DFT results

r²SCAN+rVV10 predicts that the reaction InCl(g) → InCl* (adsorption of a growth species) on clean AlAs(001)-c(4×4)β surface (1.28 nm² cell) (remark: not checked against measurements; a bond of the slab itself opens) has an adsorption energy (negative if bound) of -1.04 eV.